First-principles data

## Ru diffusion along the Σ5(210)[001] STGB in fcc Ir
RPBE results
remark: the same calculation in r2SCAN missed its lab check; not relaxed in its magnetic state
segregation energy relative to the most stable site in bulk Ir (negative = favourable): -0.02 eV